According to r2SCAN-D4//ωB97X-D3(BJ), gaseous AuBr (name: gold monobromide) has an adiabatic electron affinity (EA_a) of 2.27 eV.
According to ωB97M-V//ωB97X-D3(BJ), gaseous AsMe(NHtBu) (name: (tert-butylamido)(methyl)arsenic) (remark: not checked against measurements) has an adiabatic electron affinity (EA_a) of 0.66 eV.
At the CCSD(T)//ωB97X-D3(BJ) level, gaseous CuClBr (name: bromochlorocopper) shows an adiabatic electron affinity (EA_a) of 4.39 eV.
At the r2SCAN-D4//ωB97X-D3(BJ) level, gaseous C(OH)2 (name: dihydroxocarbon) (remark: not checked against measurements; this method's vertical and adiabatic electronic energies are in an impossible order, so at least one is poor) shows an adiabatic electron affinity (anion is a weakly bound complex of fragments) of 1.80 eV and a vertical photodetachment energy of the anion (loosely associated fragments) of 1.28 eV.
At the PBE0-D3(BJ)//ωB97X-D3(BJ) level, gaseous ReCl (name: rhenium monochloride) (remark: not checked against measurements; includes a large, rough spin-orbit shift; a ground state's spin is unsure; this method's vertical and adiabatic electronic energies are in an impossible order, so at least one is poor) shows an adiabatic electron affinity (EA_a) of 1.55 eV.
At the ωB97M-V//ωB97X-D3(BJ) level, gaseous IrCp(NCMe) (name: (acetonitrile)(cyclopentadienyl)iridium) (remark: not checked against measurements; the ion may have a lower form) shows an adiabatic electron affinity (EA_a) of 0.61 eV.
At the CCSD(T)//ωB97X-D3(BJ) level, gaseous B(CH2Ph)Cl2 (name: (benzyl)dichloroborane) (remark: not checked against measurements) shows an adiabatic electron affinity (EA_a) of 0.32 eV and a first VDE of the corresponding monoanion of 1.27 eV.
According to B2GP-PLYP-D3(BJ)//ωB97X-D3(BJ), gaseous Cr(CO)5(SMe2) (name: pentacarbonyl(dimethyl sulfide)chromium) (remark: not checked against measurements; spin-contaminated) has an adiabatic electron affinity (anion is a weakly bound complex of fragments) of 0.27 eV and a vertical photodetachment energy of the anion (loosely associated fragments) of 2.19 eV.
According to r2SCAN-D4//ωB97X-D3(BJ), gaseous S(NEtMe)2 (name: bis(ethylmethylamido)sulfur) (remark: not checked against measurements; the ion is at best metastable) has an adiabatic electron affinity (anion is a weakly bound complex of fragments) of -0.12 eV and a vertical photodetachment energy of the anion (loosely associated fragments) of 1.92 eV.
According to CCSD(T)//ωB97X-D3(BJ), gaseous Mo(EtCp)H2 (name: (ethylcyclopentadienyl)dihydridomolybdenum) (remark: not checked against measurements; a ground state's spin is unsure) has an adiabatic electron affinity (EA_a) of 1.11 eV and a first VDE of the corresponding monoanion of 1.26 eV.
At the CCSD(T)//ωB97X-D3(BJ) level, gaseous SnMe3(NSi2H6) (name: (disilylamido)trimethyltin) (remark: not checked against measurements; the ion is at best metastable) shows an adiabatic electron affinity (EA_a) of -0.03 eV and a first VDE of the corresponding monoanion of 1.79 eV.
At the PBE0-D3(BJ)//ωB97X-D3(BJ) level, gaseous MnH (name: manganese monohydride) (remark: a ground state's spin is unsure) shows an adiabatic electron affinity (EA_a) of 0.69 eV.
According to CCSD(T)//ωB97X-D3(BJ), gaseous MnI(CO)3 (name: tricarbonyliodomanganese) (remark: not checked against measurements; a ground state's spin is unsure; spin-contaminated) has an adiabatic electron affinity (EA_a) of 2.23 eV.